Computed values

PET-MAD-S 1.6 (machine-learned potential) gives Sn3Pt3La2Ba (R32, rhombohedral) (remark: doubtful: the cell and its end members may not have kept one structure) an energy of mixing from BaPtSn and LaPtSn in the P-6m2 structure of 35.65 meV/atom.